LAK on r2SCAN geometries gives an O atom (bonded to 1 In and 3 Zn; 3.00 Å from the defect) at an O vacancy holding two H (charge 0; as two H on metals; the missing O was bonded to 2 In and 2 Zn; nearest metals In at 2.0 Å, Zn at 2.1 Å, Zn at 2.2 Å, In at 2.9 Å and Ga at 3.1 Å) in amorphous multicomponent oxide with In, Ga and Zn cations in a mole ratio of 1:1:4 (remark: such values missed their lab check; a learned potential made the glass) a quadrupole coupling C_Q of ¹⁷O of 1.76 MHz.
HSE06 on r2SCAN geometries gives an O atom (bonded to 2 Ga; to 3 Ga without the defect; 3.03 Å from the defect) at interstitial H (charge +1; as a hydroxyl; nearest metals Ga at 2.4 Å, Ga at 2.5 Å, Ga at 2.9 Å, Ga at 3.0 Å and Ga at 3.0 Å) in a-GaZnO (Ga:Zn = 5:1) (remark: such values missed their lab check; a learned potential made the glass) a quadrupole coupling C_Q of ¹⁷O of 5.48 MHz.